Simulation summary

Q: What does vdW-DF3-opt1 give for MgRuAl in Amm2?
A: The volume is 14.8 Å³ per atom.

Q: What does PET-OMat-S (machine-learned potential) give for ScHfTi2N4 in P2/m, #10?
A: The volume is 10.6 Å³ per atom.

Task: estimate the PET-OMat-S+D3(BJ) (machine-learned potential) result for Cs2NaFeClF5 in I4mm, #107.
Answer: volume 19.3 Å³ per atom

Q: What does r2SCAN meta-GGA give for GdTlSe2 in R-3m, #166?
A: The volume is 29.7 Å³ per atom.